With optB86b-vdW, we obtain for a bilayer of α-In2Se3-type Ga2Se3 (fourfold side down) on α-In2Se3-type Ga2Se3 (fourfold side up) in AcBbA BaAcB stacking (site letters run upward through the stack, cations lowercase and anions uppercase) (remark: not checked against measurements; sensitive to the choice of valence shells) an interlayer spacing between the facing atomic planes of 3.249 Å. Calculations on a parallel bilayer of BN in Ab Bc stacking (at -1% biaxial strain, sites lettered from the bottom, anions in capitals) with rev-vdW-DF2 (remark: not checked against measurements; sensitive to the choice of valence shells) yield an interlayer spacing between the facing atomic planes of 3.282 Å. Calculations on an antiparallel bilayer of ZrSe2 in AbC AcB stacking (at +4% biaxial strain, sites lettered from the bottom, anions in capitals) with DFT-LDA (remark: not checked against measurements) yield an interlayer spacing between the facing atomic planes of 2.936 Å, an electrostatic potential step (vacuum above minus below) of 63.3 mV, an interlayer shear mode of rigid layers of 13.4 cm-1, an interlayer breathing mode of rigid layers of 33.7 cm-1 and a mean electrostatic potential at the upper layer's atoms minus the lower's of 50.6 mV. With DFT-LDA, we obtain for monolayer HfS$_{2}$ on monolayer GaS in antiparallel AbbA BaC stacking (stacking notation starts at the bottom, capitals mark anions, common in-plane lattice imposed on the layers) (remark: not checked against measurements) an interlayer spacing between the facing atomic planes of 3.005 Å, an electrostatic potential step (vacuum above minus below) of -27.1 mV, an interlayer shear mode of rigid layers of 12.2 cm-1 and an interlayer breathing mode of rigid layers of 31.3 cm-1.